DFT results

Compound & Space group & Theory & Result & experiment \\
\hline
BaPb6Cu2S8 & P4332 & r²SCAN & density 6.74 g/cm³; energy above competing phases 50 meV/atom; cohesive energy 3.70 eV/atom & - \\
Nb$_{16}$Co$_{15}$Ge$_{16}$ & I-43m & r²SCAN & density 8.13 g/cm³; energy above competing phases 39 meV/atom; cohesive energy 5.47 eV/atom; states at Fermi level 0.31 per eV per atom & - \\
In$_{4}$ZrSe$_{6}$ & P-3m1 & r²SCAN+rVV10 & density 5.45 g/cm³; energy above competing phases 13 meV/atom; cohesive energy 3.87 eV/atom & - \\
CaLaAlGeO6 & R3 & r²SCAN & density 5.82 g/cm³; energy above competing phases 43 meV/atom; cohesive energy 6.09 eV/atom & - \\
KBaPdTaO6 & R3m & r²SCAN+rVV10 & density 6.99 g/cm³; energy above competing phases -3 meV/atom; cohesive energy 5.66 eV/atom & - \\
Ba$_{6}$Sr$_{21}$O$_{26}$ & Fm-3m & r²SCAN & density 5.25 g/cm³; energy above competing phases 44 meV/atom; cohesive energy 5.17 eV/atom; states at Fermi level 0.11 per eV per atom & - \\
RbTlGaAlS4 & C2/c & r²SCAN & density 4.13 g/cm³; energy above competing phases -4 meV/atom; cohesive energy 3.78 eV/atom & - \\
selenious anhydride (SeO$_{2}$) & P2$_{1}$ & r²SCAN+rVV10 & density 4.02 g/cm³; cohesive energy 3.51 eV/atom & SeO2 (selenolite, tetragonal, P42/mbc): density = 4.161 g/cm³ (299 K, X-ray diffraction) \\
Ag$_{2}$MgSn$_{3}$Se$_{4}$S$_{4}$ & C2/m & r²SCAN & density 5.19 g/cm³; energy above competing phases 3 meV/atom; cohesive energy 3.37 eV/atom & - \\
monocalcium silicate (CaSiO$_{3}$) & Cmcm & r²SCAN & density 2.92 g/cm³; energy above competing phases 20 meV/atom; cohesive energy 6.29 eV/atom & CaSiO3 (wollastonite (β), P-1): density = 2.9 g/cm³ \\
Ni$_{2}$IrGa$_{3}$ & P-3m1 & r²SCAN & density 11.30 g/cm³; energy above competing phases 85 meV/atom; cohesive energy 4.49 eV/atom; states at Fermi level 0.63 per eV per atom & - \\
L12 Pt$_{3}$Ga & - & r²SCAN & density 18.23 g/cm³; energy above competing phases 21 meV/atom; cohesive energy 5.43 eV/atom; states at Fermi level 0.68 per eV per atom & - \\
Th$_{5}$N$_{6}$F$_{2}$ & R-3m & r²SCAN & density 10.01 g/cm³; energy above competing phases 10 meV/atom; cohesive energy 7.04 eV/atom & - \\
LiNiAlBr$_{6}$ & C2 & r²SCAN & density 4.11 g/cm³; energy above competing phases 26 meV/atom; cohesive energy 3.16 eV/atom & - \\
scheelite-type lutetium vanadate & I4$_{1}$/a & r²SCAN & density 7.09 g/cm³; energy above competing phases 21 meV/atom; cohesive energy 6.62 eV/atom & LuVO4 (zircon type, I41/amd): density = 6.23 g/cm³ \\
LaPd$_{3}$Al$_{2}$ & P6/mmm & r²SCAN & density 7.75 g/cm³; energy above competing phases 15 meV/atom; cohesive energy 4.80 eV/atom; states at Fermi level 0.50 per eV per atom & - \\
Tl$_{11}$AgSr$_{12}$Br$_{24}$Cl$_{12}$ & Imm2 & r²SCAN+rVV10 & density 4.84 g/cm³; energy above competing phases 66 meV/atom; cohesive energy 3.66 eV/atom & - \\
Y6ZrTe8 & P-1 & r²SCAN & density 6.02 g/cm³; energy above competing phases 74 meV/atom; cohesive energy 4.74 eV/atom; states at Fermi level 0.35 per eV per atom & - \\
BaFeO$_{2}$ & P4$_{2}$/mmc & r²SCAN+U & density 5.88 g/cm³ & - \\
ditantalum carbide (Ta$_{2}$C) & P-3m1 & PBEsol & density 15.14 g/cm³; energy above competing phases 77 meV/atom; states at Fermi level 0.41 per eV per atom & Ta2C (phase not stated): density = 15.1 g/cm³ (298 K, specific gravity relative to water) \\
HfTe$_{8}$ & R-3 & r²SCAN+rVV10 & density 6.62 g/cm³; energy above competing phases 76 meV/atom; cohesive energy 3.23 eV/atom & - \\
diantimony tritelluride (Sb$_{2}$Te$_{3}$) & P-3c1 & r²SCAN+rVV10 & density 6.08 g/cm³; energy above competing phases 15 meV/atom; cohesive energy 2.74 eV/atom & Sb2Te3 (R-3m): cohesive energy = 2.53 eV per atom (heats of formation); Sb2Te3 (rhombohedral, R-3m): density = 6.5 g/cm³ \\
gallium orthovanadate (GaVO$_{4}$) & C2/m & r²SCAN & density 4.50 g/cm³; energy above competing phases 46 meV/atom; cohesive energy 5.44 eV/atom & - \\
Sc$_{2}$Ga$_{5}$Te$_{2}$ & I4/mmm & r²SCAN & density 6.04 g/cm³; energy above competing phases 95 meV/atom; cohesive energy 3.56 eV/atom; states at Fermi level 0.35 per eV per atom & - \\